## Nb2Mo5 (I4/mmm)
r2SCAN results
calculated density: 9.721 g/cm3
average nearest-neighbor distance: 2.744 Å
cell length a: 3.186 Å
c-axis lattice parameter: 22.40 Å
mean Nb-site bond distance (CN = 8): 2.786 Å

## Cd7Se3Te4 (R3m)
r2SCAN results
calculated density: 5.595 g/cm3
average nearest-neighbor distance: 2.732 Å
cell length a: 4.516 Å
c-axis lattice parameter: 77.35 Å
mean Se-site bond distance (CN = 4): 2.704 Å

## Bi2SbGaS6 (R3m, No. 160)
r2SCAN+D3(BJ) results
calculated density: 5.615 g/cm3
average nearest-neighbor distance: 2.661 Å
cell length a: 3.856 Å
c-axis lattice parameter: 55.23 Å
mean distance between the S site and its first-shell neighbors: 2.741 Å

## NaLiSn4Cl10 (I422)
r2SCAN results
calculated density: 3.388 g/cm3
average nearest-neighbor distance: 2.668 Å
cell length a: 7.893 Å
c-axis lattice parameter: 13.52 Å
mean Na-site bond distance (CN = 10): 3.387 Å

## titanium ruthenium silicide TiRuSi (P-62m, No. 189)
r2SCAN results
calculated density: 6.900 g/cm3
average nearest-neighbor distance: 2.489 Å
cell length a: 6.458 Å
c-axis lattice parameter: 3.539 Å
mean Ti-site bond distance (CN = 11): 2.773 Å

## Y8C2BiPb3 (Amm2)
r2SCAN results
calculated density: 6.984 g/cm3
average nearest-neighbor distance: 2.665 Å
cell length a: 6.823 Å
b: 6.822 Å
c-axis lattice parameter: 16.00 Å
mean Pb-site bond distance (CN = 9): 3.348 Å

## FePt4Mn4 (I4/mmm)
PBEsol results
remark: doubtful
calculated density: 15.29 g/cm3
average nearest-neighbor distance: 2.472 Å
cell length a: 7.814 Å
c-axis lattice parameter: 3.757 Å
mean Mn-site bond distance (CN = 12): 2.605 Å

## SbGaS2Se (Cmc21, No. 36)
r2SCAN+D3(BJ) results
calculated density: 4.411 g/cm3
average nearest-neighbor distance: 2.371 Å
cell length a: 3.893 Å
b: 21.24 Å
c-axis lattice parameter: 6.094 Å
mean Sb-site bond distance (CN = 6): 2.806 Å

## scandium iridium palladium silicide Sc2Ir3PdSi4 (P-4m2, No. 115)
PBEsol results
calculated density: 9.367 g/cm3
average nearest-neighbor distance: 2.480 Å
cell length a: 3.969 Å
c-axis lattice parameter: 9.965 Å
mean Sc-site bond distance (CN = 16): 3.109 Å

## calcium zinc arsenide CaZn2As2 (P4/nmm, No. 129)
r2SCAN results
calculated density: 5.214 g/cm3
average nearest-neighbor distance: 2.648 Å
cell length a: 4.716 Å
c-axis lattice parameter: 9.185 Å
mean distance between the Zn site and its first-shell neighbors: 2.574 Å
measured: CaZn2As2 (CaAl2Si2 type, P-3m1): density = 5.06 g/cm³ (X-ray density, X-ray diffraction)

## Pd-Al compound Pd2Al (P63/mmc, No. 194)
r2SCAN results
calculated density: 9.159 g/cm3
average nearest-neighbor distance: 2.561 Å
cell length a: 4.280 Å
c-axis lattice parameter: 5.482 Å
mean Al-site bond distance (CN = 11): 2.713 Å
measured: Pd2Al (Pnma): density = 9.339 g/cm³ (X-ray)

## HgMg3S3Te (P3m1, No. 156)
r2SCAN results
calculated density: 3.971 g/cm3
average nearest-neighbor distance: 2.511 Å
cell length a: 4.199 Å
c-axis lattice parameter: 13.62 Å
mean Mg-site bond distance (CN = 4): 2.570 Å

## cadmium tin selenide Cd4SnSe5 (R-3m, No. 166)
r2SCAN results
calculated density: 6.714 g/cm3
average nearest-neighbor distance: 2.860 Å
cell length a: 4.071 Å
c-axis lattice parameter: 49.78 Å
mean Cd-site bond distance (CN = 6): 2.857 Å

## Cu6GeWSe8 (F-43m, No. 216)
r2SCAN results
calculated density: 6.071 g/cm3
average nearest-neighbor distance: 2.406 Å
cell length a: 11.16 Å
mean Ge-site bond distance (CN = 4): 2.432 Å
measured: Cu6GeWSe8 (cubic): density = 6.104 g/cm³ (polycrystal, calculated from lattice parameter)

## BC8 Si, +1.5% uniaxial deformation along [110]
r2SCAN results
calculated density: 2.516 g/cm3
average nearest-neighbor distance: 2.321 Å
d_min(Si–first shell): 2.319 Å
longest Si–X distance (X = first-shell neighbor): 2.416 Å
strain averaged over the two transverse directions: -0.271 %
measured: Si (Si-III (gamma), cubic, Ia-3): density = 2.559 g/cm³ (metastable, after pressure release)

## YScCO (P63mc)
r2SCAN results
calculated density: 4.350 g/cm3
average nearest-neighbor distance: 2.171 Å
cell length a: 3.545 Å
c-axis lattice parameter: 11.35 Å
mean distance between the Sc site and its first-shell neighbors: 2.062 Å